Computed values

Al2B2Ru (No. 127) was studied in PBEsol+DMFT, where its largest lasting moment of a d shell in the paramagnet equals 0.035 μB, its largest instantaneous moment of a d shell equals 1.407 μB and its mass enhancement of the quasiparticles equals 1.049.
Within PBEsol+DMFT, AuRh4Sn3 (No. 123) is found to have a largest lasting moment of a d shell in the paramagnet of 0.064 μB, a largest instantaneous moment of a d shell of 1.143 μB and a mass enhancement of the quasiparticles of 1.107.
Within PBEsol+DMFT, dichromium boride (Cr2B) (No. 70) is found to have a largest lasting moment of a d shell in the paramagnet of 0.214 μB, a largest instantaneous moment of a d shell of 1.916 μB and a mass enhancement of the quasiparticles of 1.250.
Within PBEsol+DMFT, O4Rb3Rh (No. 139) (uniaxially strained by -3% along [100]) (remark: doubtful: the differences between the cells may be largely numerical noise or rounding) is found to have a largest lasting moment of a d shell in the paramagnet of 0.566 μB.
Co2PtCu2 (R-3m) was studied in PBEsol+DMFT, where its largest lasting moment of a d shell in the paramagnet equals 1.259 μB, its largest instantaneous moment of a d shell equals 1.754 μB and its mass enhancement of the quasiparticles equals 3.374.
C4HfTaV2 (No. 12) (uniaxially strained by +3% along [100]) was studied in PBEsol+DMFT, where its largest lasting moment of a d shell in the paramagnet equals 0.171 μB, its largest instantaneous moment of a d shell equals 1.749 μB and its mass enhancement of the quasiparticles equals 1.184.
AgIrO6Pd2 (No. 146) was studied in PBEsol+DMFT, where its largest lasting moment of a d shell in the paramagnet equals 0.240 μB, its largest instantaneous moment of a d shell equals 1.165 μB and its mass enhancement of the quasiparticles equals 1.104.
Within PBEsol+DMFT, AgAl2Co4Ni (No. 65) is found to have a largest lasting moment of a d shell in the paramagnet of 0.674 μB, a largest instantaneous moment of a d shell of 1.510 μB and a mass enhancement of the quasiparticles of 2.104.